Simulation summary

* Al [Fm-3m, No. 225], relaxed [100] tensile loading at a fixed hydrostatic pressure of 8 GPa, with the pressurized crystal as the stress and strain reference: DFT (PBEsol) (remark: past the first instability in r2SCAN) true stress at 47.5% tensile strain 21.0 GPa, true stress at 50% tensile strain 20.8 GPa
* an adatom of F on free-standing monolayer GaTe: HSE06 hybrid DFT most positive stable charge state 1 e, smallest stable q (signed) -1 e
* polar orthorhombic (Pca2_1) ZrO2, Gd on 6.25% of cation sites, Sc on 6.25% of cation sites, compensating O vacancies on 3.12% of O sites, fully relaxed, one Zr28Gd2Sc2O62 special quasirandom structure (SQS), single-domain, x_1 along the long axis and x_3 along P, with P referenced to fluorite: r2SCAN meta-GGA (remark: not checked against measurements; a more distorted form of the stress-free polar phase is lower) elastic tensor component C11 326 GPa, elastic tensor component C22 364 GPa, elastic tensor component C33 374 GPa, elastic tensor component C23 126 GPa, elastic tensor component C13 107 GPa, elastic tensor component C12 133 GPa
* pre-reactive complex for gas-phase ligand exchange between MoO2F2 and Al(CH3)2Cl to form MoO2ClF and Al(CH3)2F, singlet spin state: ωB97X-D3(BJ) aluminum–fluorine distance for the bond that the reaction forms 4.26 Å, Al–F Mayer BO (bond made in the reaction) 0.00
* Ni2Si [Pnma, No. 62], glide by [100] on the (001) slip plane, cut between planes with d = 0.64 Å, axes chosen so that c > a > b: LDA on r2SCAN geometries (remark: not checked against measurements) γ_us (normal relaxation only) 1592 mJ/m²
* free pair of neutral silver and antimony atoms, lowest electronic state found, relative to the separated-atom limit: scalar-relativistic Hartree-Fock (remark: not checked against measurements) interatomic potential energy U(r) at r = 0.8 Å 678.3 eV, interatomic potential energy U(r) at r = 0.9 Å 428.5 eV, interatomic potential energy U(r) at r = 1 Å 278.8 eV, interatomic potential energy U(r) at r = 1.1 Å 183.4 eV, interatomic potential energy U(r) at r = 1.2 Å 118.2 eV, interatomic potential energy U(r) at r = 1.3 Å 76.32 eV
* Ir [Fm-3m, No. 225], free-standing (111) slab, 1.78 nm thick,, 8 atomic layers thick, top surface covered by an ordered hydrogen overlayer at 7.8 atoms nm⁻², T = 300 K, current ∥ [10-1]: PBEsol + non-self-consistent spin-orbit coupling on rescaled r2SCAN geometries (remark: not checked against measurements) width-normalized ballistic conductance 30.0 G₀/nm, Sharvin conductance per unit area 1.31 ×10¹⁵ S/m², ratio of ballistic conductance per cross-sectional area to that of the bulk 0.675, conductivity relative to bulk at the same constant relaxation time 0.481, ballistic conductance normalised by that of the bare film for the same transport direction 0.794
* 4-atom Al cluster on θ-TaN(0001) terminated by one monolayer of NH in the next N positions, lowest-energy structure found, unreacted with the surface: r2SCAN+rVV10 (remark: this method missed its lab check; rests on an intact structure that is metastable against reacting with the surface; the program warned about an electronic state; the slab's magnetism may be an artefact; an idealized termination) −E_form per atom of the adsorbed cluster, relative to isolated adatoms (positive = stable) -0.60 eV, E_detach (one atom to an isolated adatom) -0.55 eV, excess energy per atom relative to the bulk metal 0.33 eV, average binding energy per atom of the supported cluster, free-atom reference (positive = bound) 3.41 eV, splitting energy into 2-atom + 2-atom adsorbed clusters -0.96 eV
* the reaction PtO2* → PtO* + O* on Pt(111): harmonic transition-state theory on r2SCAN+rVV10//rev-vdW-DF2 (remark: the same calculation in rev-vdW-DF2 missed its lab check on barriers) log10 of the forward rate coefficient in s⁻¹ at 200 °C 2.1, log10 of the forward rate coefficient in s⁻¹ at 300 °C 4.0, log10 of the forward rate coefficient in s⁻¹ at 400 °C 5.4, common logarithm of the rate constant of the back reaction in s⁻¹ per site, at 300 °C and unit coverages 4.5, log10 of the reactive uptake coefficient per gas-surface collision at T = 300 °C 0.0
* antipolar orthorhombic (Pbca) HfO2 with uncompensated vacancies on 3.12% of the O sites, stress-free, Hf32O62 cell: r2SCAN+rVV10 effective coordination number of hafnium 6.6, average bond length of Hf 2.130 Å, effective coordination number of oxygen 3.4, average bond length of O 2.129 Å
* HNMe2 adsorbed on a free monolayer of h-BN, coverage 0.74 per nm², intact: r2SCAN+rVV10 (remark: not checked against measurements) adsorption energy, negative when adsorption is favourable -0.32 eV
* polar Pca2₁ Hf0.5Zr0.5O2 with cation-site fractions of 6.25% Y and 6.25% Ta, fully relaxed, one Hf14Zr14Y2Ta2O64 special quasirandom structure (SQS), single-domain, x_1 along the long axis and x_3 along P, with P referenced to fluorite: r2SCAN meta-GGA (remark: not checked against measurements) elastic tensor component C11 354 GPa, elastic tensor component C22 394 GPa, elastic tensor component C33 385 GPa, elastic tensor component C23 128 GPa, elastic tensor component C13 104 GPa, elastic tensor component C12 136 GPa
* non-crystalline Ga-Zn oxide of metal composition Ga:Zn = 1:1, O atom (bonded to 2 Ga and 1 Zn; 2.99 Å from the defect) at an O vacancy (charge 0; the missing O was bonded to 2 Ga and 1 Zn; nearest metals Zn at 1.6 Å, Ga at 1.6 Å, Ga at 2.7 Å, Zn at 3.7 Å and Ga at 3.7 Å): r2SCAN meta-GGA (remark: such values missed their lab check; a learned potential made the glass) C_Q (e²qQ/h) of ¹⁷O 5.95 MHz, asymmetry parameter of the nuclear quadrupole interaction 0.58
* tetragonal GeO2, phosphorus replacing oxygen: DD-RSH-CAM (remark: the host's gap may be too wide; this method missed its lab check) transition level (+3/0) above E_v 3.69 eV, transition level (+3/0) below E_c 1.55 eV, acceptor ionization energy (0/-1) 4.50 eV, acceptor level (0/-1) below E_c 0.74 eV
* alpha-Al2O3 [R-3c, No. 167], arsenic replacing oxygen, As shifted off its lattice site (interstitial-like, adjacent vacancy), net defect charge +5, no phonon scattering by carriers, direction-averaged: PBEsol (partly with r2SCAN force constants) + T-matrix and Boltzmann transport (remark: the same calculation in r2SCAN missed its lab check on dopants that give free carriers; the defect's scattering is probably a little low; rough, as an atom is too loosely held to be harmonic) defect concentration at which κ_latt(300 K) is 10% below its defect-free value 7.9e+18 per cm³, defect concentration at which κ_latt(300 K) is 50% below its defect-free value 1.1e+20 per cm³
* gaseous B(OiPr)2, name: diisopropoxoboron: r2SCAN-D4//ωB97X-D3(BJ) (remark: not checked against measurements) vertical ionization energy 7.59 eV, adiabatic ionization potential 5.61 eV, vertical electron affinity -0.01 eV, EA_ad 0.31 eV, VDE of the anion 0.68 eV
* the gas-phase reaction HfF2Cl2 → HfF2Cl + Cl: a collision-limit estimate on ωB97M(2)//PBE0-D3(BJ) (remark: not checked against measurements) log₁₀ of the upper-bound high-pressure-limit rate coefficient in s⁻¹ at 200 °C -38.8, log₁₀ of the upper-bound high-pressure-limit rate coefficient in s⁻¹ at 300 °C -29.1, log₁₀ of the upper-bound high-pressure-limit rate coefficient in s⁻¹ at 400 °C -22.3
* O vacancy with added NH near the interface of amorphous HfO2 on amorphous In2O3, 2.4 angstroms inside the In2O3 (amorphous) from interface 1: HSE06 hybrid DFT (remark: one site in one model; the passivant doesn't stay bonded at the defect; its depth differs with its charge; this method missed its lab check) A_iso(14N) of the atom with the highest spin population, q = +3 32.3 MHz
* rutile MgF2 [P42/mnm, No. 136], gallium replacing magnesium, best-case growth conditions for incorporation, μ_Ga = 0 eV and μ_Mg = -3.77 eV with the elemental standard states as zero: r2SCAN with HSE06 band edges (remark: not checked against measurements) charge-state +1 formation energy (E_F at the VB maximum) -5.16 eV, charge-state 0 formation energy (E_F at the VB maximum) 1.92 eV, charge-state -1 formation energy (E_F at the VB maximum) 8.81 eV, midgap formation energy -0.43 eV
* SiH3(NMe2) adsorbed on bare amorphous InGaZnO4, coverage 0.86 per nm², reacted: split into SiC2H8N (on O and Zn) and H (on Ga), 1 Si-H bond opened: rev-vdW-DF2//r2SCAN+rVV10 (remark: not checked against measurements; one small patch, and a learned potential made the glass; other products may be lower) reactive adsorption energy from the gas (negative if exothermic) -2.82 eV
* loss of one H atom from adsorbed C2H4 to the Co/Si-terminated CoSi(100) surface, leaving CH2CH* and H*: rev-vdW-DF2 r(C···H) of the scissile bond in the transition structure 1.16 Å, imaginary frequency of the transition state (magnitude, rigid slab) 385 cm⁻¹, Q_ads^TS (Bader, net) -0.67 e, zero-point energy correction to the forward activation energy -0.09 eV
* the gas-phase dissociative ionization e⁻ + FeI(CO)4 → Fe(CO)4⁺ + I + 2 e⁻: B2GP-PLYP-D3(BJ)//ωB97X-D3(BJ) (remark: not checked against measurements; a ground state's spin is unsure) E_th (thermochemical, 0 K) 9.92 eV
* amorphous In-Zn oxide (In:Zn = 1:3), O atom (neighbours Zn at 1.98 Å (which has 4 O), Zn at 2.06 Å (5 O), Zn at 2.08 Å (4 O), In at 2.36 Å (4 O); 2.64 Å from the defect) at an O vacancy (charge +1; the missing O was bonded to 1 In and 3 Zn; nearest metals In at 1.9 Å, Zn at 2.0 Å, Zn at 2.1 Å, Zn at 2.3 Å and Zn at 3.4 Å): LAK on r2SCAN geometries (remark: a learned potential made the glass; it may ionize in a larger cell; this form is never the stable one in HSE06) s-orbital spin population in the atom's PAW sphere 0.007 electrons, on-site p spin magnetisation within the PAW radius 0.064 electrons
* single-layer BN stacked on polar single-layer CuBiP2Se6, (√7×√7)R19° on (1×1), polar layer strained to fit, with BN on its Cu-bearing face and its dipole pointing toward that face: HSE06 on r2SCAN+rVV10 geometries (remark: not checked against measurements) calculated band-gap energy 2.19 eV